Computed values

Task: estimate the DFT (PBEsol) result for BaAg2SiS2Te2 in C2 (remark: without LO-TO splitting).
Answer: highest Γ-point phonon frequency 517 1/cm